DFT results

Crystal & Symmetry & Functional & Result \\
\hline
ScRu$_{2}$B$_{3}$ & Cmcm & r²SCAN & imaginary dielectric function ε$_{2}$ (interband only) at 0.5 eV 12; imaginary dielectric function ε$_{2}$ (interband only) at 0.75 eV 18; imaginary dielectric function ε$_{2}$ (interband only) at 1 eV 24; imaginary dielectric function ε$_{2}$ (interband only) at 1.25 eV 21; imaginary dielectric function ε$_{2}$ (interband only) at 1.5 eV 20; imaginary dielectric function ε$_{2}$ (interband only) at 2 eV 23 \\
CaHfTiIr2 & I-4m2 & r²SCAN & density of states at the Fermi level with spin-orbit coupling 0.64 per eV per atom; cohesive energy per atom with spin-orbit coupling (SOC) 5.90 eV per atom \\
SmPtSn & P$\bar{6}$2m & r²SCAN & imaginary dielectric function ε$_{2}$ (interband only) at 3 eV 18; imaginary dielectric function ε$_{2}$ (interband only) at 5 eV 9.2 \\
LaSiF7 & P21/c & r²SCAN & 5d orbital population per La atom (occupied states) 0.8; centroid of the occupied La 5d PDOS (E$_{VBM}$ = 0) -2.36 eV; 4f orbital population per La atom (occupied states) 0.2; centroid of the occupied La 4f PDOS (E$_{VBM}$ = 0) -1.44 eV; 3p orbital population per Si atom (occupied states) 0.6; centroid of the occupied Si 3p PDOS (E$_{VBM}$ = 0) -4.17 eV \\